antipolar Pbca phase of ZrO2 with 6.25% Si substitution on the cation sublattice, Zr30Si2O64 SQS supercell, one configuration, matched to the polar phase's (001) plane at +3% biaxial strain, own lowest-energy orientation by r2SCAN+rVV10 (remark: not checked against measurements) => energy relative to the monoclinic film 109.7 meV per formula unit
silicon-doped tetragonal-phase HfO2 (P42/nmc), doping level 6.25% of cation sites, Hf30Si2O64 SQS supercell, one configuration, matched to the polar phase's (111) plane at +3% biaxial strain, own lowest-energy orientation by r2SCAN+rVV10 (remark: this method missed its lab check; the tetragonal cell is distorted, and is tetragonal only on average) => energy relative to the monoclinic film -15.9 meV per formula unit